First-principles data

Crystal; System; Theory; Remark; Result
bare β-Si3N4(10-10); "surface N atom (bonded to 2 Si, and to Zr of the adsorbate; level with the adsorbate-free surface's top heavy atom; one of 2 alike) beside reacted ZrCl4 (split into Cl2Zr (on N and Si) and 2 × Cl (on Si)), coverage 0.76 per nm²"; HSE06 ΔSCF on r2SCAN+rVV10 geometries; "its lab check passed, but had no case like this; other products may be lower"; "N 1s core-level binding energy (CLBE, from the surface's pre-adsorption vacuum level, aligned to one measured peak) 403.26 eV; EB(N 1s) − EB(substrate N 1s) -0.33 eV"
clean anatase TiO₂(101) surface; "N atom (in C2H6N; bonded to 2 C, and to Ti of the surface) of the adsorbed product of the step Ta(NMe2)5 → Ta(NMe2)4* + NMe2*, adsorbed at an areal density of 0.86/nm²"; r2SCAN ΔSCF on r2SCAN+rVV10 geometries; "its lab check passed, but had no case like this; the product may have lower forms"; N 1s core-level binding energy (CLBE, from the surface's pre-adsorption vacuum level, aligned to one measured peak) 402.97 eV